DFT results

Task: estimate the PBEsol result for LaPdGeN (P4/nmm).
Answer: minimum optical phonon frequency ω_min at the Γ point (imaginary modes negative) 95.99 cm-1, ab-plane electron-phonon resistivity at 300 K 38.38 micro-ohm cm, c-axis ρe-ph at 300 K 30.98 micro-ohm cm, total EPC strength λ 0.400 and electron MFP at 300 K 5.541 nm

Task: estimate the HSE06 result for AuBaGe3 (I4mm).
Answer: density of states N(E) averaged over approximately EF ± 0.4 eV 0.206 states/eV per atom

Measurements on unstrained CdSe (hexagonal, P63mc) find a thermal conductivity of 0.09 W/(cm K) and a thermal conductivity of 6.9 W/(m K) (single crystal, along c). Measurements on unstrained CdSe (hexagonal, point group 6mm, P63mc) find a thermal conductivity of 6.2 W/(m K) (single crystal, in the basal plane, 293 K).
Q: What does PBEsol give for wurtzite CdSe (P63mc) (-0.5% biaxial strain in the (0001) plane)?
A: The minimum optical phonon frequency ω_min at the Γ point (imaginary modes negative) is 32.58 cm-1, the average κL at 300 K is 7.479 W/(m·K), the κL (⊥ c, 300 K) is 7.074 W/(m·K), the lattice thermal conductivity parallel to c (300 K) is 8.289 W/(m·K) and the lattice thermal conductivity (κxx + κyy + κzz)/3 at 300 K with one isotope per element is 7.675 W/(m·K).

Task: estimate the PBEsol result for SnNi6Hf (P4/mmm).
Answer: bulk modulus B 196 GPa